DFT results

Calculations on gallium nitride (F-43m, no. 216) (temperature: 300, grain: 20) with Boltzmann equation in PET-MAD, on a structure that the potential relaxed and DFT didn't yield a mean phonon thermal conductivity κph at 300 K and 20 nm grain size from the Boltzmann transport equation with a machine-learned interatomic potential of 22.72 W/m-K.